Simulation summary

## Al₂Au₃Pd₄ [C2/m]
DFT-r2SCAN results
ΔEf: -0.5 eV per atom

## AlZn₂La₆ [Immm]
DFT-r2SCAN results
ΔEf: -0.2 eV per atom

## AuPd₂ [C2/c]
DFT-r2SCAN results
ΔEf: 0.0 eV per atom

## InPt₂Ca₈ [C2/m]
DFT-r2SCAN results
ΔEf: -0.6 eV per atom

## Cu₃SF₂ [Imm2]
DFT-r2SCAN results
ΔEf: -0.9 eV per atom

## Sn₄AlPt₃La₂ [P4̄m2]
DFT-r2SCAN results
ΔEf: -0.9 eV per atom

## YRb₂CsBr₆ [P2₁/c]
r2SCAN+rVV10 results
ΔEf: -2.1 eV per atom

## Ga₂In₅Mg₅ [C2/m]
DFT-r2SCAN results
ΔEf: -0.1 eV per atom

## Ga₂Zn₃Zr₃ [Cmcm]
DFT-r2SCAN results
ΔEf: -0.5 eV per atom

## PaPmBa₂S₆ [P2₁/c]
r2SCAN+rVV10 results
ΔEf: -2.3 eV per atom

## RhY₂SbO₇ [Imma]
DFT-r2SCAN results
ΔEf: -2.6 eV per atom

## Sn₂Cu₂Sr [I4/mmm]
DFT-r2SCAN results
ΔEf: -0.3 eV per atom

## La3Ni2Zn7 [R-3m]
DFT-r2SCAN results
ΔEf: -0.3 eV per atom

## SnHgLi₆ [R3̄m]
DFT-r2SCAN results
ΔEf: -0.4 eV per atom

## Al₂NaRbSi₂ [P4mm]
DFT-r2SCAN results
ΔEf: -0.1 eV per atom

## Sc2MgPt4Ga [R-3m]
DFT-r2SCAN results
ΔEf: -1.1 eV per atom

## SnAg₃Sr₂ [Cm]
DFT-r2SCAN results
ΔEf: -0.4 eV per atom

## weberite calcium pyroantimonate
DFT-r2SCAN results
ΔEf: -2.4 eV per atom

## CaTl₂P₄O₁₂ [I4̄]
DFT-r2SCAN results
ΔEf: -2.3 eV per atom

## SnGa₂In₈ [C2/m]
DFT-r2SCAN results
ΔEf: 0.1 eV per atom

## Pa₄FeO₁₀ [I4/m]
DFT-r2SCAN results
ΔEf: -3.5 eV per atom

## anti-B-sesquioxide-type magnesium nitride [C2/m]
DFT-r2SCAN results
ΔEf: -0.8 eV per atom
experimental value: Mg3N2 (Ia-3): formation enthalpy = -461.1 kJ/mol, or -0.9558 eV/atom (298 K)

## CuPdLaGe₂ [I4̄m2]
DFT-r2SCAN results
ΔEf: -0.7 eV per atom

## CoFe₄ [I4/m]
DFT-r2SCAN results
ΔEf: -0.1 eV per atom